Simulation summary

According to PET-OMAD-S (machine-learned potential), ordered Rb0.8K0.2H (R-3m) has an atomic volume of 25.4 Å³/atom.
At the r2SCAN level, ordered CuIn0.5Al0.5S0.5Se1.5 (P1) shows a CBM effective mass of 0.13 m_e.
At the r2SCAN level, YInSc2Al2N6 (Cm) shows a calculated minimum direct band gap of 1.945 eV.
According to PBEsol, InAuSb2 (P4mm) has a ΔE_f of 0.08 eV per atom.